orthorhombic C3 Ga2 Ge4 Ti4 V2 (space group Cmc2_1)
functional: DFT-r2SCAN
net spin moment: 0.00 μB/atom

tetragonal B1 Ga1 Hg1 S4 (space group I-4)
functional: HSE06+D3
average volume per atom: 18.6 Å^3/atom

Ti5CoSb2 (space group I4/mcm)
functional: DFT-r2SCAN
net spin moment: 0.34 μB/atom

rhombohedral La4 Na3 Se8 Tl1 (space group R-3m)
functional: an optimally tuned hybrid with spin-orbit coupling
calculated E_g: 2.35 eV

I-Cu2WS4
functional: rev-vdW-DF2
enthalpy of formation: -0.47 eV/atom

tetragonal Hf4 Mg3 N8 Zr1 (space group P-4m2)
functional: revTPSS
average volume per atom: 11.3 Å^3/atom

tetragonal Ag4 Cd2 Pb1 S8 Sn1 (space group P-4)
functional: r2SCAN+rVV10
modulus of rigidity: 12 GPa
Young's modulus E: 33 GPa

trigonal As4 Cl1 K3 O12 Ta2 (space group P-3)
functional: DFT-r2SCAN
average volume per atom: 17.6 Å^3/atom